Calculated properties

With DFT (r2SCAN), we obtain for SrTi2O5 (No. 55) a magnetization M of 0.00 μ_B/atom.
With DFT (r2SCAN), we obtain for Au3GaAl8 (No. 139) a bulk modulus of 109 GPa.